First-principles data

We ran BEEF-vdW on MoSrS$_3$ in Pm$\bar{3}$m (at 3 GPa) and found that its near-Fermi-level density of states (DOS, window half-width ≈ 0.2 eV) is 0.534 states/eV per atom.